PET-OMAD-S (machine-learned potential) run on AlIn5P6 in P31m finished: bulk modulus = 67 GPa